DFT results

[DFT (r2SCAN)] L12 Fe3Ga: N_3d(EF) of Fe in states/(eV·Fe atom) = 0.41, N_4s(EF) of Ga in states/(eV·Ga atom) = 0.019, N_4p(EF) of Ga in states/(eV·Ga atom) = 0.22
[r2SCAN+rVV10] MnNbTe5 (P21/m): DOS at the Fermi level = 0.31 per eV per atom
[hybrid DFT (HSE06)] Cu2KNbS4 (#40): calculated direct gap Eg^dir = 2.76 eV, bandgap calculated with spin–orbit coupling (SOC) = 2.73 eV
[DFT (r2SCAN)] BPdPt (#31): Pd 4d orbital occupancy per atom = 9.2, occupied Pd 4d band center relative to the Fermi level = -3.34 eV, Pt 5d orbital occupancy per atom = 8.9, occupied Pt 5d band center relative to the Fermi level = -3.84 eV, B 2p orbital occupancy per atom = 2.4, occupied B 2p band center relative to the Fermi level = -5.07 eV
[DFT (r2SCAN)] NpIr2B2C (I4/mmm): magnetic moment per atom = 0.57 μ_B/atom
[DFT (r2SCAN)] Sr3Bi2V3O14 (P-1): N(EF) with SOC = 0.21 per eV per atom
[DFT (r2SCAN)] PRh2Y (#63): stiffness matrix element C11 = 228 GPa, stiffness matrix element C12 = 108 GPa, stiffness matrix element C13 = 127 GPa, stiffness matrix element C22 = 284 GPa, stiffness matrix element C23 = 138 GPa, stiffness matrix element C33 = 245 GPa
[DFT (r2SCAN)] Pt3Rh4 (#44): relative change in magnetic moment per unit volumetric strain, (dM/M)/(dV/V) = 19.4, bulk modulus of elasticity = 270 GPa
[DFT (r2SCAN)] CeF6Na2 (#150): V/N = 12.5 A^3/atom
[r2SCAN+rVV10] Te6O11Cl2 (Cmcm): average electron effective mass = 1.60 m₀
[hybrid DFT (HSE06)] Li2NiO4Sn (#119): maximum absolute local magnetic moment on Ni (atomic-sphere integration) = 1.69 μB
[r2SCAN+rVV10] Tl2UPuSe4 (P2/m): U-projected spin moment magnitude from a calculation with spin-orbit coupling = 2.41 μB, Pu-projected spin moment magnitude from a calculation with spin-orbit coupling = 4.72 μB
[DFT (r2SCAN)] Au2Ir2La5 (#64), 193Ir Mössbauer spectrum: Ir isomer shift δ (vs. Ir metal) = 2.48 mm/s
[DFT (r2SCAN)] half-Heusler PtSbSc: V/N = 21.4 A^3/atom
[DFT (r2SCAN)] Li3Pa3Se8U (#166): Se 4p orbital occupancy per atom = 4.5, occupied Se 4p band center relative to the Fermi level = -3.67 eV
[r2SCAN+rVV10] GaTe3Y4 (#65): Te 5s orbital occupancy per atom = 1.6, occupied Te 5s band center relative to the Fermi level = -12.50 eV, Te 5p orbital occupancy per atom = 4.5, occupied Te 5p band center relative to the Fermi level = -4.15 eV